At the DFT-PBEsol level, Mn3 on S-deficient monolayer MoS2 (freestanding, one S vacancy per 16 top S sites) (most favorable adsorption geometry found, cluster unreacted with the surface) (remark: the same calculation in r2SCAN+rVV10 missed its lab check; rests on an intact structure that is metastable against reacting with the surface; the flat form isn't level) shows an average binding energy per atom of the supported cluster, free-atom reference (positive = bound) of 2.99 eV.